First-principles data

r2SCAN gives Sr<sub>2</sub>Pt<sub>2</sub>Al in Fdd2, No. 43 an unscreened free-electron (Drude) plasma energy of 2.64 eV, a smallest principal value of unscreened ħω_p of 2.03 eV, a lowest volume plasmon energy E<sub>p</sub> of 11.39 eV, a negative of the ratio of the real to the imaginary part of the permittivity at 633 nm of 0.45, a solar absorptivity of the opaque material of 42 % and a visible transmittance T<sub>vis</sub> at a film thickness of 10 nm of 38 %.
r2SCAN predicts that Sc<sub>2</sub>Ga<sub>8</sub>Al in P4/mmm, No. 123 has an unscreened free-electron (Drude) plasma energy of 5.68 eV, a smallest principal value of unscreened ħω_p of 5.11 eV, a lowest volume plasmon energy E<sub>p</sub> of 14.45 eV, a negative of the ratio of the real to the imaginary part of the permittivity at 633 nm of 0.44, a solar absorptivity of the opaque material of 27 % and a visible transmittance T<sub>vis</sub> at a film thickness of 10 nm of 11 %.
r2SCAN gives Co<sub>2</sub>RuGa<sub>3</sub> in P4/mmm, No. 123 an unscreened free-electron (Drude) plasma energy of 3.93 eV, a lowest volume plasmon energy E<sub>p</sub> of 19.88 eV, a negative of the ratio of the real to the imaginary part of the permittivity at 633 nm of 0.03, a solar absorptivity of the opaque material of 45 %, a visible transmittance T<sub>vis</sub> at a film thickness of 10 nm of 30 % and a mean ε2 over 800–2500 nm (interband only, no Drude term) of 31.
r2SCAN predicts that ScIr<sub>2</sub>Ga in Fm-3m, No. 225 has an unscreened free-electron (Drude) plasma energy of 2.24 eV, a lowest volume plasmon energy E<sub>p</sub> of 15.14 eV, a solar absorptivity of the opaque material of 46 %, a visible transmittance T<sub>vis</sub> at a film thickness of 10 nm of 19 % and a mean ε2 over 800–2500 nm (interband only, no Drude term) of 32.
r2SCAN predicts that BaMg<sub>2</sub>Pd<sub>2</sub>Ga<sub>2</sub> in R-3m, No. 166 has an unscreened free-electron (Drude) plasma energy of 4.84 eV, a smallest principal value of unscreened ħω_p of 2.94 eV, a lowest volume plasmon energy E<sub>p</sub> of 11.23 eV, a negative of the ratio of the real to the imaginary part of the permittivity at 633 nm of 0.90, a solar absorptivity of the opaque material of 36 % and a visible transmittance T<sub>vis</sub> at a film thickness of 10 nm of 49 %.
r2SCAN gives YScZn<sub>4</sub> in P6/mmm, No. 191 an unscreened free-electron (Drude) plasma energy of 4.66 eV, a smallest principal value of unscreened ħω_p of 4.58 eV, a lowest volume plasmon energy E<sub>p</sub> of 13.54 eV, a negative of the ratio of the real to the imaginary part of the permittivity at 633 nm of 0.54, a solar absorptivity of the opaque material of 40 % and a visible transmittance T<sub>vis</sub> at a film thickness of 10 nm of 41 %.
r2SCAN predicts that TiNbAuAl in Pmmm has an unscreened free-electron (Drude) plasma energy of 3.44 eV, a smallest principal value of unscreened ħω_p of 3.18 eV, a lowest volume plasmon energy E<sub>p</sub> of 17.48 eV, a negative of the ratio of the real to the imaginary part of the permittivity at 633 nm of 0.09, a solar absorptivity of the opaque material of 41 % and a visible transmittance T<sub>vis</sub> at a film thickness of 10 nm of 29 %.
r2SCAN gives YCo<sub>2</sub>GeSi in I4mm, No. 107 an unscreened free-electron (Drude) plasma energy of 3.98 eV, a smallest principal value of unscreened ħω_p of 3.31 eV, a lowest volume plasmon energy E<sub>p</sub> of 17.14 eV, a negative of the ratio of the real to the imaginary part of the permittivity at 633 nm of 0.21, a solar absorptivity of the opaque material of 46 % and a visible transmittance T<sub>vis</sub> at a film thickness of 10 nm of 42 %.
r2SCAN+rVV10 predicts that RbAg<sub>2</sub>Br<sub>4</sub> in P4<sub>2</sub>/mmc, No. 131 has an unscreened free-electron (Drude) plasma energy of 1.92 eV, a smallest principal value of unscreened ħω_p of 0.05 eV, a lowest volume plasmon energy E<sub>p</sub> of 1.13 eV, a spectral width of the transmission window above the plasmon of 0.51 eV, a negative of the ratio of the real to the imaginary part of the permittivity at 633 nm of 0.04 and a solar absorptivity of the opaque material of 80 %.
r2SCAN gives Sc<sub>3</sub>Ni<sub>20</sub>P<sub>6</sub> in Fm-3m, No. 225 an unscreened free-electron (Drude) plasma energy of 1.99 eV, a lowest volume plasmon energy E<sub>p</sub> of 19.92 eV, a solar absorptivity of the opaque material of 44 %, a visible transmittance T<sub>vis</sub> at a film thickness of 10 nm of 23 % and a mean ε2 over 800–2500 nm (interband only, no Drude term) of 42.
r2SCAN gives Ca<sub>2</sub>RhPt<sub>2</sub> in Immm, No. 71 an unscreened free-electron (Drude) plasma energy of 3.94 eV, a smallest principal value of unscreened ħω_p of 1.62 eV, a lowest volume plasmon energy E<sub>p</sub> of 8.47 eV, a negative of the ratio of the real to the imaginary part of the permittivity at 633 nm of 0.01, a solar absorptivity of the opaque material of 46 % and a visible transmittance T<sub>vis</sub> at a film thickness of 10 nm of 30 %.
r2SCAN gives Mg<sub>6</sub>Ag<sub>5</sub>Al in Immm, No. 71 an unscreened free-electron (Drude) plasma energy of 7.02 eV, a smallest principal value of unscreened ħω_p of 6.68 eV, a lowest volume plasmon energy E<sub>p</sub> of 9.27 eV, a negative of the ratio of the real to the imaginary part of the permittivity at 633 nm of 1.1, a solar absorptivity of the opaque material of 20 % and a visible transmittance T<sub>vis</sub> at a film thickness of 10 nm of 18 %.